Zr2CoNiGe2 (Pmc2_1), superlattice with a 1 + 1 repeat by DFT (PBEsol) => atomic volume 15.1 A^3/atom
CaZnOS (P6_3mc) by HSE06 hybrid DFT => formation enthalpy -1.98 eV atom⁻¹